Simulation summary

compound  case  functional  remark  result
ALD surface step Ir(CH2CHCH2)(CO)3* + H* → Ir(CO)3* + CH3CHCH2* on Ir(211) with 5.5 nm⁻² of preadsorbed H  slab cell with a surface area of 1.82 nm²  harmonic transition-state theory on optB88-vdW//rev-vdW-DF2  the same calculation in rev-vdW-DF2 missed its lab check on clean surfaces' barriers; an adsorbed state may be short-lived; it may split as it lands; only an estimate, as no saddle converged; may be too fast, as any rise to the separated fragments isn't counted  log10 of the forward rate constant in s⁻¹ (200 °C, per site at unit coverages) 5.9; log10 of the forward rate constant in s⁻¹ (300 °C, per site at unit coverages) 7.0; log10 of the forward rate constant in s⁻¹ (400 °C, per site at unit coverages) 7.8
scission of surface-bound CHCHCC into surface-bound C2H2 and C2 on the Co/Si termination of CoSi2(110)  -  harmonic transition-state theory on r2SCAN+rVV10//rev-vdW-DF2  the same calculation in rev-vdW-DF2 missed its lab check on barriers  log10 of the forward rate constant in s⁻¹ (200 °C) 2.4; log10 of the forward rate constant in s⁻¹ (300 °C) 4.3; log10 of the forward rate constant in s⁻¹ (400 °C) 5.7; log10 of the backward rate constant in s⁻¹ (300 °C, per site at unit coverages) 3.2
reaction Rh(C2H4)2(Cp)* + O* → Rh(C2H4)2* + cyclo[CH(O)CHCHCHCH]* on Rh(111) precovered with 5.1 O per nm²  slab cell with a surface area of 1.57 nm²  harmonic transition-state theory on optB88-vdW//rev-vdW-DF2  the same calculation in rev-vdW-DF2 missed its lab check on clean surfaces' barriers; only an estimate, as no saddle converged; may be too fast, as any rise to the separated fragments isn't counted  log10 of the forward rate constant in s⁻¹ (200 °C, per site at unit coverages) -1.8; log10 of the forward rate constant in s⁻¹ (300 °C, per site at unit coverages) 0.8; log10 of the forward rate constant in s⁻¹ (400 °C, per site at unit coverages) 2.7
elementary step MoO2F2* → MoO2F* + F* on Si-covered Mo(110) with 10.7 preadsorbed Si atoms per nm²  slab cell with a surface area of 1.12 nm²  harmonic transition-state theory on RPBE//rev-vdW-DF2  the surface itself rearranges; an adsorbed state may be short-lived; no saddle, as the path falls straight to the products; may be too fast, as any rise to the separated fragments isn't counted  log10 of the forward rate constant in s⁻¹ (200 °C) 13.0; log10 of the forward rate constant in s⁻¹ (300 °C) 13.1; log10 of the forward rate constant in s⁻¹ (400 °C) 13.1
elementary step Si2Cl6* → SiCl2SiCl3* + Cl* on the Si termination of tetragonal MoSi2(112) at 12.1 nm⁻² F precoverage  slab cell with a surface area of 1.24 nm²  harmonic transition-state theory on rev-vdW-DF2  this method missed its lab check on clean surfaces' barriers; the surface itself rearranges; the layer rearranges into a higher form than its reference, and a lower one may exist; may include a further rebuilding of the surface; may be too fast, as any rise to the separated fragments isn't counted  log10 of the forward rate constant in s⁻¹ (200 °C) -38.1; log10 of the forward rate constant in s⁻¹ (300 °C) -29.4; log10 of the forward rate constant in s⁻¹ (400 °C) -23.4; log10 of the reaction probability per collision from the gas (300 °C, if the layer doesn't block it) -42.0
elementary step CH3CH2I* → C2H5* + I* on Cl-covered Ru(0001) with 5.9 preadsorbed Cl atoms per nm²  slab cell with a surface area of 1.02 nm²  harmonic transition-state theory on r2SCAN+rVV10//rev-vdW-DF2  the same calculation in rev-vdW-DF2 missed its lab check on clean surfaces' barriers  log10 of the forward rate constant in s⁻¹ (200 °C) 1.7; log10 of the forward rate constant in s⁻¹ (300 °C) 3.6; log10 of the forward rate constant in s⁻¹ (400 °C) 5.0; log10 of the backward rate constant in s⁻¹ (300 °C, per site at unit coverages) -4.2
surface reaction CH4* → CH3* + H* over Al-terminated Al3Ta(110) with a preadsorbed CH3 density of 8.6 per nm²  slab cell with a surface area of 1.4 nm²  harmonic transition-state theory on rev-vdW-DF2  this method missed its lab check on clean surfaces' barriers; the layer has a lower arrangement that the search missed; the layer rearranges into a higher form than its reference, and a lower one may exist  log10 of the forward rate constant in s⁻¹ (200 °C) -15.5; log10 of the forward rate constant in s⁻¹ (300 °C) -11.1; log10 of the forward rate constant in s⁻¹ (400 °C) -8.1; log10 of the reaction probability per collision from the gas (300 °C, if the layer doesn't block it) -22.6
reaction cyclo[CH2CH2CHCHCH]* → CpH* + H* on Al/Cu-terminated θ-CuAl2(101)  -  harmonic transition-state theory on RPBE//rev-vdW-DF2  -  log10 of the forward rate constant in s⁻¹ (200 °C) 6.4; log10 of the forward rate constant in s⁻¹ (300 °C) 7.6; log10 of the forward rate constant in s⁻¹ (400 °C) 8.6; log10 of the backward rate constant in s⁻¹ (300 °C, per site at unit coverages) 11.5
the reaction Hf(CH2)(CH3)Cp2* → Hf(CH3)Cp2* + CH2* on Si-terminated HfSi(210) (axes b < c < a)  -  harmonic transition-state theory on optB88-vdW//rev-vdW-DF2  the same calculation in rev-vdW-DF2 missed its lab check on barriers  log10 of the forward rate constant in s⁻¹ (200 °C) 3.7; log10 of the forward rate constant in s⁻¹ (300 °C) 5.4; log10 of the forward rate constant in s⁻¹ (400 °C) 6.6; log10 of the backward rate constant in s⁻¹ (300 °C, per site at unit coverages) 3.8
the reaction AlF* → Al* + F* on Al-terminated NiAl(100)  -  harmonic transition-state theory on RPBE//rev-vdW-DF2  -  log10 of the forward rate constant in s⁻¹ (200 °C) 4.1; log10 of the forward rate constant in s⁻¹ (300 °C) 5.5; log10 of the forward rate constant in s⁻¹ (400 °C) 6.6; log10 of the backward rate constant in s⁻¹ (300 °C, per site at unit coverages) 4.6; log10 of the reaction probability per collision from the gas (300 °C) 0.0
the reaction N(CH3)2* → CH3NCH2* + H* on Al/Ru-terminated RuAl(110)  -  harmonic transition-state theory on r2SCAN+rVV10//rev-vdW-DF2  the same calculation in rev-vdW-DF2 missed its lab check on barriers; the slab's lower magnetic state isn't used  log10 of the forward rate constant in s⁻¹ (200 °C) 11.2; log10 of the forward rate constant in s⁻¹ (300 °C) 11.5; log10 of the forward rate constant in s⁻¹ (400 °C) 11.7; log10 of the backward rate constant in s⁻¹ (300 °C, per site at unit coverages) 2.7
CH2CH* dissociation to C2H2* and H* on C54-phase TiSi2(131) with mixed Si/Ti termination (indexed with a < b < c)  -  harmonic transition-state theory on RPBE//rev-vdW-DF2  -  log10 of the forward rate constant in s⁻¹ (200 °C) 5.4; log10 of the forward rate constant in s⁻¹ (300 °C) 6.7; log10 of the forward rate constant in s⁻¹ (400 °C) 7.6; log10 of the backward rate constant in s⁻¹ (300 °C, per site at unit coverages) 7.6